DFT results

S4SnTi in P-3m1, #164, neutral sulfur vacancy defect (VS) (next to 3 Ti), 24-atom supercell by B3LYP -> theoretical gap between the highest occupied and lowest unoccupied levels 1.177 eV, total magnetization of the cell 2 μB, maximum site-projected spin moment 0.600 μB
AgAlCo (1 0 0) surface in I4mm, #107, film thickness 7.2 Å by DFT-PBEsol -> WF 4.14 eV
tetragonal diiron arsenide (1 0 0) surface in P4/nmm, #129, film thickness 3.7 Å by DFT-PBE -> net magnetic moment μ 1.62 μB/atom
MnP-type nickel germanide (1 0 0) surface, film thickness 10.6 Å by DFT-PBE (remark: doubtful: it includes the strain energy of another functional's geometry) -> surface formation energy 1.65 J/m2
MoS4Se2W2 in Cm, #8, ultrathin sheet, 1L nanosheet by rev-vdW-DF2 -> electron affinity (EA) 4.04 eV
PbSSeSn (11-20) surface in R3m, #160, film thickness 4.2 Å by vdW-DF-cx (remark: doubtful: it includes the strain energy of another functional's geometry) -> surface formation energy 0.39 J/m2
AlGa9In2N12 in Cm, #8 by DFT-r2SCAN (remark: doubtful: it includes the strain energy of another functional's geometry) -> enthalpy of formation -0.58 eV atom⁻¹
Al2NiRu, thin (110)-oriented layer, ≈10-Å-thick layer by DFT-r2SCAN -> near-Fermi-level density of states (DOS, window half-width ≈ 0.2 eV) 0.494 states/eV per atom
La2CuO4 (lanthanum cuprate) in Cmce, #64, nitrogen substituting for oxygen (NO) (6-fold site), 6.25% N doping by DFT-r2SCAN -> near-Fermi-level density of states (DOS, window half-width ≈ 0.4 eV) 0.166 states/eV per atom
CoIrSi2 (0 0 1) surface in P21, #4, film thickness 9.2 Å by DFT-PBE -> avg. NN distance r_NN 2.358 angstrom, height difference between the highest and lowest nuclei in the film 7.560 angstrom, shortest nearest-neighbor distance 2.301 angstrom
CdSnAs2 (cadmium tin arsenide) in R-3m, #166, (11-20) slab, film thickness 8.0 Å by DFT (LDA) -> surface formation energy 0.67 J/m2
MgCd2Zn3O6 in R3 by HSE06+D3(BJ) -> theoretical electronic band gap 2.25 eV
Bi4GeSe4SnTe4, neutral selenium vacancy defect (VSe) (site 1 of 4) in a sheet, 28-atom supercell by DFT (LDA) (remark: doubtful) -> IP 5.08 eV
BiSSbTe2 in R3m, #160, nitrogen substituting for sulfur (NS), 1-in-7 replacement by MACE-MPA-0 (machine-learned potential) (remark: doubtful: it includes the strain energy of another functional's geometry) -> substitutional energy 2.83 eV
Cd3S2Se (11-20) surface in P-3m1, #164, film thickness 3.9 Å by DFT-PBEsol -> IP 5.32 eV
CoP2V in P63/mmc, #194 by DFT-PBE -> lattice constant a 3.278 angstrom, c 10.95 angstrom, crystallographic density D_x 5.600 g/cm³, avg. NN distance r_NN 2.299 angstrom, shortest nearest-neighbor distance 2.260 angstrom